Simulation summary

InAl3O6 (indium aluminum oxide) in R3, neutral Al vacancy defect (site 2 of 3), 40-atom supercell, elemental reference states; r2SCAN (remark: doubtful: it includes the strain energy of another functional's geometry); E_f 12.84 eV
BST50 in I4mm, neutral interstitial O, 30-atom supercell, elemental reference states; AM05 (remark: doubtful: it includes the strain energy of another functional's geometry); E_f 1.57 eV
Si4Ge3Sn in Cm, neutral Ge-on-Sn antisite, 32-atom supercell, elemental reference states; PBEsol; E_f -0.36 eV
AgTaS3 (silver tantalum sulfide) in Cmcm, neutral interstitial Cu atom, 30-atom supercell, elemental reference states; PBEsol (remark: doubtful: it includes the strain energy of another functional's geometry); E_f 0.66 eV
Sc2Ge2Te5 in P-3m1, neutral Ge-on-Sc antisite, 36-atom cell, from the pure elements; rev-vdW-DF2; E_f 2.80 eV
wurtzite AlN in P63mc, neutral Li interstitial, 36-atom cell, Al-rich; PBE (remark: doubtful: it includes the strain energy of another functional's geometry); E_f 4.18 eV
MgZnO2 (magnesium zinc oxide) in I41/amd, neutral O vacancy defect, 32-atom supercell, elemental reference states; r2SCAN; E_f 5.68 eV
Ta2TiC3 (tantalum titanium carbide) in Immm, neutral C vacancy defect (site 2 of 2), 30-atom supercell, elemental reference states; r2SCAN; E_f 0.78 eV
marcasite-type RuSb2 in Pnnm, neutral Ru vacancy, 24-atom cell, Sb-rich; PET-OMat-S (machine-learned potential); E_f 1.17 eV
In3Ga2Al3N8 (indium gallium aluminum nitride) in P3m1, neutral Al-on-In antisite (site 1 of 3), 48-atom supercell, elemental reference states; PBE; E_f -3.50 eV
Na2PtC2 (sodium platinum carbide) in P-3m1, neutral interstitial Na, 30-atom supercell, elemental reference states; r2SCAN (remark: doubtful); E_f -0.23 eV
Ag-In-Sn compound Ag6InSn in Pmm2, neutral In-on-Ag antisite (site 1 of 4), 32-atom supercell, elemental reference states; SevenNet-0 (machine-learned potential); E_f -0.30 eV
Sc3GaAlN5 (scandium gallium aluminum nitride) in Cm, neutral Sc vacancy defect (site 3 of 3), 30-atom supercell, elemental reference states; r2SCAN; E_f 9.62 eV
lithium aluminum hydride in I41/a, neutral Li vacancy defect, 60-atom supercell, elemental reference states; SCAN (remark: doubtful: it includes the strain energy of another functional's geometry); E_f 4.06 eV
Ti2CN in R-3m, neutral N vacancy defect, 28-atom supercell, elemental reference states; LDA (remark: doubtful: it includes the strain energy of another functional's geometry); E_f 3.25 eV
kesterite-type Cu2ZnGeTe4, neutral Ge-on-Zn antisite, (001) biaxial strain ε = +0.8%, 40-atom cell, relative to the pure elements; PBEsol; E_f 1.58 eV